## Na2HCl in R-3m, +3% biaxial strain in the (0001) plane
GW (G0W0 from PBE) results
theoretical band gap: 6.36 eV

## MoSnO4 in Cmmm
SevenNet-0 (machine-learned potential) results
highest zone-centre vibration of the computed cell: 740.2 cm⁻¹